Calculated properties

| crystal | space group | method | result |
|---|---|---|---|
| orthorhombic Ca2Au5Zn4 | No. 71 | r2SCAN meta-GGA | Au 5d PDOS per atom integrated over occupied states 9.8; Au 5d-band center vs. EF (occupied states) -4.84 eV; Zn 3d PDOS per atom integrated over occupied states 10; Zn 3d-band center vs. EF (occupied states) -7.56 eV |
| monoclinic Sr2RhTeO6 | No. 12 | r2SCAN meta-GGA | O 2p PDOS per atom integrated over occupied states 5.1; normalized first moment of the occupied O 2p projected density of states about the VBM -3.83 eV |
| triclinic C13H13BrN2O4 | No. 2 | r2SCAN+rVV10 | N 2p PDOS per atom integrated over occupied states 2.6; normalized first moment of the occupied N 2p projected density of states about the VBM -5.80 eV; Br 4p PDOS per atom integrated over occupied states 5.0; normalized first moment of the occupied Br 4p projected density of states about the VBM -2.49 eV |
| monoclinic Sr3CeTh2P6 | No. 12 | r2SCAN+rVV10 | Ce 5d PDOS per atom integrated over occupied states 2.2; Ce 4f PDOS per atom integrated over occupied states 1.0; normalized first moment of the occupied Ce 4f projected density of states about the VBM -0.52 eV; Th 6d PDOS per atom integrated over occupied states 2.5; Th 5f PDOS per atom integrated over occupied states 0.5; normalized first moment of the occupied Th 5f projected density of states about the VBM -0.80 eV |
| tetragonal La5InGa2 | No. 140 | r2SCAN meta-GGA | In 5p PDOS per atom integrated over occupied states 2.3; In 5p-band center vs. EF (occupied states) -1.13 eV; Ga 4s PDOS per atom integrated over occupied states 1.2; Ga 4s-band center vs. EF (occupied states) -5.83 eV; Ga 4p PDOS per atom integrated over occupied states 2.2; Ga 4p-band center vs. EF (occupied states) -1.30 eV |
| tetragonal C12H8CdN2O4S | No. 113 | r2SCAN+rVV10 | C 2p PDOS per atom integrated over occupied states 2.7; normalized first moment of the occupied C 2p projected density of states about the VBM -5.19 eV; O 2p PDOS per atom integrated over occupied states 5.0; normalized first moment of the occupied O 2p projected density of states about the VBM -2.82 eV; S 3p PDOS per atom integrated over occupied states 1.2; normalized first moment of the occupied S 3p projected density of states about the VBM -6.01 eV |
| Ga2NpCl6 | P42/mnm | r2SCAN+U | Cl 3p PDOS per atom integrated over occupied states 5.3; normalized first moment of the occupied Cl 3p projected density of states about the VBM -2.80 eV |
| orthorhombic Sb6O7(SO4)2 | No. 37 | r2SCAN meta-GGA | Sb 5s PDOS per atom integrated over occupied states 1.6; normalized first moment of the occupied Sb 5s projected density of states about the VBM -5.77 eV; Sb 5p PDOS per atom integrated over occupied states 1.4; normalized first moment of the occupied Sb 5p projected density of states about the VBM -3.66 eV; O 2p PDOS per atom integrated over occupied states 4.9; normalized first moment of the occupied O 2p projected density of states about the VBM -3.31 eV |
| tetragonal V2Co9Ga | No. 123 | r2SCAN meta-GGA | Ga 4p PDOS per atom integrated over occupied states 2.7; Ga 4p-band center vs. EF (occupied states) -4.53 eV |
| triclinic Ba2NiTe4O10Cl2 | No. 2 | r2SCAN+U | Te 5p PDOS per atom integrated over occupied states 1.9; normalized first moment of the occupied Te 5p projected density of states about the VBM -4.16 eV; Cl 3p PDOS per atom integrated over occupied states 5.7; normalized first moment of the occupied Cl 3p projected density of states about the VBM -1.56 eV; O 2p PDOS per atom integrated over occupied states 5.1; normalized first moment of the occupied O 2p projected density of states about the VBM -2.58 eV |
| tetragonal Ba4NpN5 | No. 79 | r2SCAN meta-GGA | Ba 5p PDOS per atom integrated over occupied states 5.9; normalized first moment of the occupied Ba 5p projected density of states about the VBM -12.87 eV; Np 6d PDOS per atom integrated over occupied states 2.2; normalized first moment of the occupied Np 6d projected density of states about the VBM -2.76 eV; Np 5f PDOS per atom integrated over occupied states 3.7; normalized first moment of the occupied Np 5f projected density of states about the VBM -1.71 eV |
| Na2UMoO6 | P21/c | r2SCAN+U | U 6d PDOS per atom integrated over occupied states 1.8; normalized first moment of the occupied U 6d projected density of states about the VBM -4.96 eV; U 5f PDOS per atom integrated over occupied states 2.4; normalized first moment of the occupied U 5f projected density of states about the VBM -3.57 eV; Mo 4d PDOS per atom integrated over occupied states 3.7; normalized first moment of the occupied Mo 4d projected density of states about the VBM -4.18 eV |